K2Cd(N3)4 in I-4, No. 82 / r2SCAN / formation energy 0.1 eV per atom
NaCl-type radium sulfide / PBE / formation energy -2.0 eV per atom
Li3BiO4 in I4/mmm, No. 139 / r2SCAN / formation energy -1.7 eV per atom
ordered CuIn0.5Ga0.5S2 in I-4, No. 82 / PBE / formation energy -0.5 eV per atom
CsFeF4 in P-62m, No. 189 / r2SCAN+U / formation energy -2.8 eV per atom
tungsten trifluoride in Im-3, No. 204 / r2SCAN+U+rVV10 / formation energy -2.5 eV per atom
CoSbS in P213 / PBE / formation energy -0.4 eV per atom
CsTi2F9 in P4/mmm, No. 123 / r2SCAN / formation energy -3.5 eV per atom